{"formula": "amorphous indium gallium oxide with an atomic In:Ga ratio of 1:2", "case": "O atom (bonded to 2 Ga; to 1 In and 2 Ga without the defect; 3.71 Å from the defect) at an O vacancy holding two H (charge 0; as two H on metals; the missing O was bonded to 2 In and 1 Ga; nearest metals Ga at 1.9 Å, Ga at 2.7 Å, In at 2.9 Å, Ga at 3.2 Å and In at 3.3 Å)", "xc": "r2SCAN", "remark": "not checked against measurements; a learned potential made the glass; with the core hole its sign may differ", "O 1s binding energy shift in the initial-state approximation, relative to the O mean in the pristine film [eV]": -0.20, "initial-state ΔBE(O 1s) vs. the same atom without the defect [eV]": -0.52}
{"formula": "amorphous In-Ga oxide (In:Ga = 1:5)", "case": "O atom (bonded to 2 In and 2 Ga; 2.68 Å from the defect) at interstitial H (charge +1; as a hydroxyl; nearest metals Ga at 2.3 Å, In at 2.4 Å, Ga at 2.5 Å, In at 2.7 Å and Ga at 2.8 Å)", "xc": "r2SCAN", "remark": "not checked against measurements; a learned potential made the glass; without the cell's charged background, about 0.2 eV higher per unit of positive charge; with the core hole its sign may differ", "O 1s binding energy shift in the initial-state approximation, relative to the O mean in the pristine film [eV]": 0.76, "initial-state ΔBE(O 1s) vs. the same atom without the defect [eV]": 0.13}
{"formula": "amorphous gallium zinc oxide with an atomic Ga:Zn ratio of 1:5", "case": "O atom (neighbours Zn at 1.84 Å (which has 4 O), Zn at 1.88 Å (4 O), Zn at 1.89 Å (4 O); 3.46 Å from the defect) at an O vacancy holding one H (charge -1; as H on metal; the missing O was bonded to 4 Zn; nearest metals Zn at 1.6 Å, Zn at 1.8 Å, Zn at 2.1 Å, Zn at 2.3 Å and Zn at 3.1 Å)", "xc": "r2SCAN", "remark": "not checked against measurements; a learned potential made the glass; it may ionize in a larger cell; metals trap two of the electrons, and in HSE06 such forms are almost never as stable as charge +1; without the cell's charged background, about 0.2 eV higher per unit of positive charge; with the core hole its sign may differ", "O 1s binding energy shift in the initial-state approximation, relative to the O mean in the pristine film [eV]": -0.70, "initial-state ΔBE(O 1s) vs. the same atom without the defect [eV]": -0.61}
{"formula": "amorphous indium gallium oxide with an atomic In:Ga ratio of 2:1", "case": "O atom (bonded to 2 In and 1 Ga; to 3 In and 1 Ga without the defect; 2.71 Å from the defect) at an O vacancy holding one H (charge +1; as H on metal; the missing O was bonded to 2 In and 1 Ga; nearest metals In at 1.9 Å, Ga at 2.0 Å, In at 2.5 Å, In at 3.4 Å and In at 3.4 Å)", "xc": "r2SCAN", "remark": "not checked against measurements; a learned potential made the glass; without the cell's charged background, about 0.2 eV higher per unit of positive charge; with the core hole its sign may differ", "O 1s binding energy shift in the initial-state approximation, relative to the O mean in the pristine film [eV]": -0.27, "initial-state ΔBE(O 1s) vs. the same atom without the defect [eV]": 0.48}